r²SCAN ΔSCF on r²SCAN+rVV10 geometries run on β-Si₃N₄ (0001) facet functionalized with NH₂ at 6.0/nm² and NH at 6.0/nm², surface N atom (bonded to 2 H and Si, and to Ni of the adsorbate; 0.1 Å below the adsorbate-free surface's top heavy atom; one of 2 alike) beside the adsorbed product of the step N-H* + NiCp2 → N-Ni(C5H5)* + CpH, θ = 0.67 nm⁻² (remark: its lab check passed, but had no case like this; the product may have lower forms) finished: N 1s core-level binding energy (CLBE, from the surface's pre-adsorption vacuum level, aligned to one measured peak) = 402.61 eV, N 1s relative binding energy (substrate line set to zero) = 2.19 eV, N 1s initial-state shift vs. the substrate line = 1.71 eV, final-state contribution to the N 1s core-level shift relative to the substrate peak = 0.48 eV